Calculated properties

Crystal  System  Functional  Remark  Distance from the attacked Ge to the leaving O [Å]  Distance from the attacked Ge to the molecule's Br [Å]  Distance from the molecule's Br to the transferred H [Å]  Distance from the leaving O to the transferred H [Å]
amorphous GeO2 network  reaction Ge-O + HBr → Ge-Br + H-O of one molecule with one Ge-O bond, at one 1.74 Å bond picked as typical, with the attacked Ge bonded to 4 O, and the leaving O to 2 Ge at an angle of 127° to the bond, with the molecule beside it, before it reacts  r2SCAN+rVV10  a learned potential made the glass  1.74  4.80  1.43  5.16